Calculated properties

| Formula | Space group | System | Theory | Density of states within about 0.4 eV of the Fermi level [states/eV per atom] |
|---|---|---|---|---|
| Pt2PdAu9 | P4/mmm | - | TM | 0.433 |
| δ-tungsten mononitride | P-6m2, No. 187 | As dopant on a N site (AsN), on 1 of 18 sublattice sites | PBEsol | 0.492 |